[Si(H3SiO4)(OH)3] (solvent: water), tetrahedral, singlet, ligand bound by 1 O, protonated at O ×3; ligand, in any protonation state: silicate
functional: B3LYP-D4/C-PCM with 12 explicit outer waters
remark: a structure keeps a stray imaginary mode
average Si–O bond distance to the ligand: 1.628 angstrom
d_avg(Si–OH): 1.633 angstrom
number of hydrogen bonds donated to outer-sphere water molecules: 6
number of hydrogen bonds donated to the solute by outer-shell water molecules: 5